compound & symmetry & method & Debye temperature from elastic constants [K] \\
\hline
Al$_2$Au$_2$GaNiTi$_3$ & Amm2, orthorhombic & PBEsol & 345.5 \\
CaLaAuCu & P3m1 & PBEsol & 198.8 \\